{"compound": "amorphous InGaZnO4 (cooled at 3 K/ps)", "system": "O atom (bonded to 2 In, 1 Ga and 1 Zn; 2.70 Å from the defect) at an O vacancy (charge +2; the missing O was bonded to 2 In, 1 Ga and 1 Zn; nearest metals In at 2.0 Å, Zn at 2.1 Å, Ga at 2.3 Å, In at 2.8 Å and In at 2.8 Å)", "method": "HSE06 on r2SCAN geometries", "remark": "such values missed their lab check; a learned potential made the glass; includes a lasting rearrangement of the glass", "¹⁷O QCC (C_Q) [MHz]": -1.57}